gas-phase protolysis RuCp2 + CH3SH → Ru(CH3S)Cp + CpH by ωB97M-V//ωB97X-D3(BJ) (remark: this method missed its lab check on activation energies; the saddle lies below the separated products; part of the path wasn't followed, so the barrier may be higher) -> activation enthalpy at 298 K relative to the separated reactants on the singlet surface 178.1 kJ/mol
amorphous mixed oxide of indium, gallium and zinc in the atomic proportions 2:1:3, In atom (bonded to 5 O; 3.79 Å from the defect) at interstitial H (charge -1; as H on metal; nearest metals Zn at 1.7 Å, In at 1.9 Å, Zn at 2.9 Å, Zn at 3.4 Å and Ga at 3.5 Å) by r2SCAN meta-GGA (remark: not checked against measurements; a learned potential made the glass; usually not the lowest form at this charge; includes a lasting rearrangement of the glass; without the cell's charged background, about 0.2 eV higher per unit of positive charge; with the core hole its sign may differ) -> In 1s binding energy shift without final-state effects, relative to the In average in the defect-free film -0.18 eV, In 1s binding energy shift without final-state effects, relative to the same atom in the absence of the defect -0.09 eV
clean Ru(0001) surface, band of the rock of CH3 bonded to C (mixed with the twist of CH2 bonded to C and Zn; the highest in wavenumber of 4 such; one mode per cell) at the reacting site before the step ZnEt* → Zn* + Et* (earlier: ZnEt2 dissociates at its bond to Et), simulation cell of 1.0 nm² by rev-vdW-DF2 (remark: not checked against measurements) -> per-cell infrared absorption intensity for light polarized normal to the surface 0.0 km/mol
reaction SiH3CH3* → CH3* + SiH3* on Si-terminated tetragonal MoSi2(112) precovered with 3.6 (Cp) per nm², A = 1.65 nm² by harmonic transition-state theory on RPBE//rev-vdW-DF2 (remark: the barrier may be too high, as the path starts above the reactants' lowest state; the layer rearranges into a higher form than its reference, and a lower one may exist; the search may have missed a lower arrangement of the layer; the reactant is unbound in this method, so this means little) -> log10(k_1/s⁻¹), forward step, T = 200 °C -21.6, log10(k_1/s⁻¹), forward step, T = 300 °C -15.9, log10(k_1/s⁻¹), forward step, T = 400 °C -11.9
oxygen vacancy (V_O) close to the interface between amorphous Al2O3 and amorphous SiO2, 6.1 Å into the amorphous SiO2 from interface 1, total charge +1, reaction: among the atoms of Si-H-Si, a step that breaks Si-H and forms O-H by HISS (remark: one path at one site in one model; a more direct path may be much lower; may include a change elsewhere in the stack; more than one step, with one saddle converged; a lower spin state wasn't relaxed; not checked against measurements) -> forward reaction barrier 3.63 eV, activation energy of the reverse reaction 1.20 eV
surface dissociation step HfH(NH2)Cl2* + * → Hf(NH2)Cl2* + H* on Hf/N-terminated HfN(100) by RPBE//rev-vdW-DF2 -> transition-state energy relative to the adsorbed reactant 1.52 eV
2D PbSnSeTe sheet with the SnS prototype structure, Sn and Te on the upper face and Pb and Se on the lower face, uniform switching path, fixed lattice constants, at the barrier top by r²SCAN+rVV10 (remark: not checked against measurements) -> Pb–Te interatomic distance around Pb with 5 nearest neighbours 2.96 Å, shortest Pb-Se bond distance (Pb coordination number 5) 3.04 Å, largest Pb-Se separation within the 5-atom coordination shell of Pb 3.27 Å, Sn–Se interatomic distance around Sn with 5 nearest neighbours 2.70 Å, shortest Sn-Te bond distance (Sn coordination number 5) 3.10 Å, largest Sn-Te separation within the 5-atom coordination shell of Sn 3.22 Å
the reaction iPr-amd* → CH3CH(CH3)NC(CH3)NC(CH3)CH3* + H* on Al-terminated Ni2Al3(10-11), iPr-amd: N,N'-diisopropylacetamidinate by harmonic transition-state theory on RPBE//rev-vdW-DF2 -> log10(k_1/s⁻¹), forward step, T = 200 °C -3.4, log10(k_1/s⁻¹), forward step, T = 300 °C -0.8, log10(k_1/s⁻¹), forward step, T = 400 °C 1.1, log10 of the reverse reaction rate per site in s⁻¹ at unit coverages and 300 °C -1.1
H loss from Si3H8* to give SiH3SiH2SiH2* and H* on the Si-terminated (110) facet of Mo3Si already carrying 17.0 O adatoms per nm², A = 1.35 nm² by harmonic transition-state theory on optB88-vdW//rev-vdW-DF2 (remark: the same calculation in rev-vdW-DF2 missed its lab check on clean surfaces' barriers; the surface itself rearranges; the layer rearranges into a lower form than its reference; an adsorbed state may be short-lived; it may split as it lands; the layer has a lower arrangement that the search missed; counts from the reactant's rearranged layer; the top may be too high, as its layer is in a higher form than the reactant's; the search may have missed a lower arrangement of the layer; may include a further rebuilding of the surface; a lower path, on which other bonds change too, may exist) -> log10(k_1/s⁻¹), forward step, T = 200 °C 0.1, log10(k_1/s⁻¹), forward step, T = 300 °C 2.3, log10(k_1/s⁻¹), forward step, T = 400 °C 3.8
TaSi2 [P6_222], vacancy-assisted Ga migration, Si-substitutional, in a pair with V_Si, rich limits at Δμ_i = 0 or zero vacancy formation energy, whichever is reached first, without other compounds by optB86b-vdW on r²SCAN geometries (remark: the same calculation in r2SCAN missed its lab check; diffusion in real samples may be far faster) -> Q with thermal equilibrium vacancies (Ta-rich limit) 2.02 eV, Q with thermal equilibrium vacancies (Si-rich limit) 2.70 eV
bare Rh(111), Ga atom (in a molecule with no bond to the surface; bonded to 3 C) of intact adsorbed GaEt3, coverage 1.01 per nm² by r²SCAN+rVV10 (remark: at best metastable, as a reacted form is lower) -> length of the shortest gallium–carbon bond 1.96 Å, maximum Ga–C bond length 1.98 Å, perpendicular height above the outermost heavy atom of the adsorbate-free substrate 3.9 Å
single oxygen vacancy flanked by 2 N that substitute for 2 O, near the interface of amorphous HfO2 on amorphous InGaZn4O7, 0.6 angstroms inside the InGaZn4O7 (amorphous) from interface 1 by HSE06 hybrid DFT (remark: one site in one model; the glass itself may hold the carrier; involves a charge at which two N have bonded as N2 or its anion; the defect moves or rebonds away from this site; includes a wider rearrangement of the stack; an unsure charge correction; this method missed its lab check) -> E(+6/+2) − E_V, with E_V of amorphous InGaZn4O7 1.69 eV
B_Ru in a-Ru80P20, avg. over sites by r2SCAN meta-GGA (remark: a learned potential made the glass) -> q_Bader(B) -0.09 e, volume enclosed by the zero-flux surfaces around B 8.1 Å^3, magnetic moment of the boron atom, m(B) 0 μ_B, minimum interatomic distance to B 2.12 Å
silicon (100)-(2×1) whose dimers each carry one OH and one hydrogen, with all OH on one side of the row, one impact of a neutral 25 eV Ar atom, incidence along the normal, b = 0.97 Å to H at height 2.0 Å above the top and b = 0.73 Å to O at height 1.5 Å above the top, aimed 0.1 Å from the highest Si atom, slab at 0 K by PBEsol on r²SCAN geometries (remark: not checked against measurements; a longer run might end differently; one trajectory, not a mean) -> reaction energy for initial slab + free projectile → relaxed slab + outgoing species at rest 3.15 eV
ligand-exchange reaction SiH(N(CH3)2)3 + GeH4 → SiH2(N(CH3)2)2 + GeH3N(CH3)2 in the gas phase by transition-state theory with Eckart tunneling on PW6B95-D3(BJ)//ωB97X-D3(BJ) (remark: not checked against measurements) -> base-10 logarithm of the limiting high-pressure rate constant k_∞ in cm³ molecule⁻¹ s⁻¹ at 100 °C -33.1, base-10 logarithm of the limiting high-pressure rate constant k_∞ in cm³ molecule⁻¹ s⁻¹ at 200 °C -29.1, base-10 logarithm of the limiting high-pressure rate constant k_∞ in cm³ molecule⁻¹ s⁻¹ at 300 °C -26.5, base-10 logarithm of the limiting high-pressure rate constant k_∞ in cm³ molecule⁻¹ s⁻¹ at 400 °C -24.7
MgZnSe2 [P-4m2], Y on Mg's site, an ordered alloy by r²SCAN+rVV10 -> d_NN(Y–Se) at q = +1 2.73 Å, displacement of Y from the lattice site in charge state +1 0.02 Å
an N vacancy near the interface of SiO2 on the polar faces of GaN, 3.2 Å into the GaN from interface 2, the N face, (000-1), of GaN against SiO2, at a site bonded to 4 Ga by TASK (remark: one site in one model; not converged with the cell's size; the same calculation in HSE06 missed its lab check) -> thermodynamic charge transition level ε(+3/+1) referenced to the GaN valence band maximum 0.50 eV
Sb2Te3 [R-3m], tetradymite structure, uniaxial tension along [0001], other stresses relaxed by r²SCAN+rVV10 -> transverse strain ε_[2-1-10] under an applied tensile strain of 1% -0.2 %, transverse strain ε_[2-1-10] under an applied tensile strain of 2.5% -0.4 %, transverse strain ε_[2-1-10] under an applied tensile strain of 5% -0.7 %, transverse strain ε_[2-1-10] under an applied tensile strain of 7.5% -0.9 %, transverse strain ε_[2-1-10] under an applied tensile strain of 8.8% -1.0 %, transverse strain ε_[2-1-10] under an applied tensile strain of 10% -1.0 %
Sc_Ir defect 2.3 Å beneath the Al/Ir-terminated (110) surface of IrAl by rev-vdW-DF2 -> height of Sc relative to the top atomic plane of the clean surface -1.94 Å, deviation of the scandium atom from the regular lattice position 0.41 Å, Sc–Ir NN distance 2.65 Å, Sc–Al NN distance 2.75 Å, q_Bader(Sc) 1.33 e, max. host atom displacement 0.42 Å
Al(N,N'-diisopropylacetamidinate)(C2H5)2* → Al(C2H5)2* + N,N'-diisopropylacetamidinate* on Al-terminated NiAl(100), iPr-amd: N,N'-diisopropylacetamidinate by RPBE//rev-vdW-DF2 -> transition-state level on the energy profile, with the gas-phase reactant as zero 0.86 eV
N on O's site with added F near the interface of amorphous HfO2 on amorphous In2O3, 2.3 Å into the amorphous In2O3 from interface 1 by r2SCAN meta-GGA (remark: one site in one model; includes a wider rearrangement of the stack; its depth differs with its charge; not checked against measurements) -> binding energy of F relative to a free F atom (positive if bound), charge state +5 before and after binding 3.79 eV
gas-phase dissociation BCl2(dmp) → BCl2 + dmp, dmp: 3-dimethylaminopropyl by CCSD(T)//ωB97X-D3(BJ) (remark: not checked against measurements) -> 0 K bond dissociation energy 5.49 eV
Sn-O bond scission of SnF3-OSi(OH)3 by water in aqueous solution, as a cluster model of Sn silicate, hydrolysis in pure H₂O, 3 explicit waters in addition to the reactants by ωB97M-V/SMD//B3LYP-D4 (remark: this method missed its lab check; the metal has fewer neighbors than in many solids, so may react far more easily than its film; the metal may hold too few waters; ωB97M-V's barriers on metals are below measured ones; forms with a further bridge, which can be much lower, were left out) -> gas-phase electronic component of the free-energy barrier at 25 °C 27.9 kJ/mol, ΔΔG‡_solv (continuum model, 25 °C) 33.8 kJ/mol, zero-point energy contribution to the Gibbs free energy of activation at 25 °C -1.0 kJ/mol, thermal enthalpy contribution to ΔG‡ at 25 °C 0.1 kJ/mol, −TΔ‡S (25 °C) 0.5 kJ/mol
a-In-Ga-O (cation ratio In:Ga = 1:2), Ga atom (bonded to 4 O; to 5 O without the defect; 2.11 Å from the defect) at an O vacancy (charge +2; the missing O was bonded to 3 Ga; nearest metals Ga at 1.8 Å, Ga at 2.1 Å, Ga at 2.8 Å, In at 3.1 Å and Ga at 3.5 Å) by r2SCAN meta-GGA (remark: not checked against measurements; a learned potential made the glass; without the cell's charged background, about 0.2 eV higher per unit of positive charge; with the core hole its sign may differ) -> Ga 1s binding energy shift without final-state effects, relative to the Ga average in the defect-free film 0.00 eV, Ga 1s binding energy shift without final-state effects, relative to the same atom in the absence of the defect 0.14 eV